First-principles data

r2SCAN gives Ca3NF3 in Pm-3m a high-frequency dielectric constant ε∞ (r2SCAN) of 3.14. r2SCAN predicts that Cs4ZnSe3 in P21/m has a high-frequency dielectric constant ε∞ (r2SCAN) of 3.64. r2SCAN predicts that SnMgI4 in P-3m1 has a high-frequency dielectric constant ε∞ (r2SCAN) of 4.84. r2SCAN gives GaBe2CuSe4 in I-42m a high-frequency dielectric constant ε∞ (r2SCAN) of 6.97.